Simulation summary

Calculations on Ga2SeSTe (space group Cc) with DFT (PBEsol) yield an electron effective mass of 0.35 m_e.
With r2SCAN meta-GGA, we obtain for Sc2InAlGa2N6 (space group Pm) an electron effective mass of 0.29 m_e.
Calculations on Na2Mg2SbP (space group P4/nmm) (2 + 2 superlattice) with TASK yield an electron effective mass of 0.34 m_e.
With DFT (PBEsol), we obtain for KHgInBr6 (space group P312) an electron effective mass of 0.39 m_e.
Calculations on KBaOH (space group P4/nmm, #129) with DFT (PBEsol) yield an electron effective mass of 0.56 m_e.
With optPBE-vdW, we obtain for the beryllium cadmium zinc selenide BeCdZn₃Se₅ (space group Imm2, #44) an electron effective mass of 0.11 m_e.
Calculations on Sb₂Ti₄O₁₁ (space group C2/m, #12) with r2SCAN meta-GGA yield an electron effective mass of 1.45 m_e.
Calculations on the cadmium mercury magnesium telluride Cd₂HgMgTe₄ (space group Pmm2, #25) with HISS yield an electron effective mass of 0.12 m_e.
With rVV10, we obtain for BSeF (space group Amm2, #38) an electron effective mass of 0.59 m_e.
With AM05, we obtain for Sr₂Zn₂Sb₂O (space group P6₃/mmc, #194) an electron effective mass of 0.23 m_e.
With DFT (PBEsol), we obtain for HgBe₃S₃Se (space group R3m, #160) an electron effective mass of 0.31 m_e.
Calculations on Mg₄ZnS₄Se (space group R3m, #160) with DFT (PBEsol) yield an electron effective mass of 0.20 m_e.
Calculations on the ruthenium tin phosphide RuSn₄P₄ (space group P1, #1) with HSE06 hybrid DFT yield an electron effective mass of 0.27 m_e.
Calculations on the copper zinc iodide Cu₂ZnI₄ (space group I4̄2m, #121) with rMS-RPBEl yield an electron effective mass of 0.26 m_e.
With LMBJ, we obtain for In₃P₂As (space group Pmn2₁, #31) an electron effective mass of 0.09 m_e.
With DFT-LDA, we obtain for In₂AlPSb₂ (space group Cm, #8) (remark: doubtful: the gap is so narrow that the bands may be inverted) an electron effective mass of 0.04 m_e.
Calculations on BiSnSbTe₄ (space group R3m, #160) with optPBE-vdW yield an electron effective mass of 0.13 m_e.
Calculations on BaSrLa₄Mg₂O₁₀ (space group I422, #97) with r2SCAN+D3(BJ)-ATM yield an electron effective mass of 0.90 m_e.
Calculations on MgB₂GeO₆ (space group R3̄, #148) with DFT (PBEsol) yield an electron effective mass of 1.07 m_e.
Calculations on CaHAs (space group Pnma) with r2SCAN meta-GGA (remark: doubtful) yield an electron effective mass of 0.48 m_e.
Calculations on AgCdPO₄ (space group I4̄, #82) with DFT (PBEsol) yield an electron effective mass of 0.40 m_e.
With optB88-vdW, we obtain for InGaAl2Sb3As (space group Cm) an electron effective mass of 0.04 m_e.
With SOGGA11, we obtain for Na₃IF₂ (space group P3̄m1, #164) an electron effective mass of 0.58 m_e.
Calculations on BeMgSnSiP4 (space group I-4) with DFT-LDA yield an electron effective mass of 0.30 m_e.